Simulation summary

zinc blende GaN (110) (6.4 Å slab) was studied in PBE, where its surface energy per unit area equals 1.68 J m⁻².